Crystal	Symmetry	Theory	Remark	ΔH_mix relative to La2GaAl5 (Amm2) and La2GaSi5 (Amm2) [meV atom⁻¹]
La2GaAl2Si3	Pm	HSE12s	doubtful	-25.09